DFT results

H transfer from EtCp* to the Ru(10-11) surface to form cyclo[C(CHCH3)CHCHCHCH]* and H* | optB88-vdW//rev-vdW-DF2 (remark: not checked against measurements) | energy of reaction with all species adsorbed separately -0.56 eV
the reaction SiN* → N* + Si* on Mo(110) | rev-vdW-DF2 (remark: not checked against measurements) | energy of reaction with all species adsorbed separately -0.41 eV